Calculated properties

ZrRuIn, (010) film, about 12 Å thick ({001} on the underlying tetragonal axes), with Ga for the outermost In by HSE12s -> work function 3.21 eV
Mg6Si2N (Fm-3m, no. 225), (111)-oriented surface, 19.5 Å thick film by r²SCAN -> work function 3.96 eV
tin diselenide, Cl_Se center in a sheet, site fraction 1/24 by HSE06 -> work function 5.01 eV
TaPt2Si3, thin (010)-oriented layer, film thickness ~9 Å, plane indexed on the ordered lattice, Ti replacing the outermost Ta atoms by mBEEF -> work function 4.06 eV
Ni4Au2Sn7 (C2/m, no. 12), (100)-oriented surface, 19.7 Å thick film by r²SCAN -> work function 4.55 eV
GaGe2Bi, thin (110)-oriented layer, around 8 angstroms thick, outermost bismuth swapped out for antimony by LDA -> work function 4.49 eV
Tb2Pd2In (P4/mbm), (100) surface, 3.8 Å film by PBEsol -> work function 2.96 eV
TiCu3 (P63/mmc), (0001) surface, 8.3 Å film by optB86b-vdW -> work function 4.61 eV
PtNb2S6, neutral Nb vacancy in a sheet, 27-atom cell by WC -> work function 5.20 eV
Au3GaSn (P21/m, no. 11), (010)-oriented surface, 8.4 Å thick film by PBEsol -> work function 4.69 eV
Pd8AgZn2 (C2/m, no. 12), (100)-oriented surface, 13.1 Å thick film by HSE06 -> work function 4.66 eV
MnIr3 (Pm-3m, no. 221), (111)-oriented surface, 4.4 Å thick film by r²SCAN+SOC -> work function 4.87 eV